Within PBEsol, Fe2Ga in Cmmm (at 3 GPa) is found to have a distance from gallium to the furthest atom in its first coordination sphere of 2.635 Å and a volumetric change of -1.701 %.
Within PBEsol, monoclinic Be1 O2 Zn1 in C2/m (remark: without LO-TO splitting) is found to have a highest Γ-point phonon frequency of 1038 1/cm.
tetragonal Al5 Cu1 Ni3 Ru1 in P4mm was studied in rSCAN, where its mean density of states in a window of roughly ±0.2 eV centred on E_F equals 0.304 states/eV per atom.
L12 ScIn3 was studied in vdW-DF-cx, where its mean density of states in a window of roughly ±0.2 eV centred on E_F equals 0.476 states/eV per atom, its mean magnitude of the group velocity on the Fermi surface equals 6.513 10⁵ m/s, its G_VRH equals 26.08 GPa, its E_Hill equals 68.68 GPa, its elastic constant C11 equals 97.08 GPa and its elastic constant C12 equals 45.02 GPa.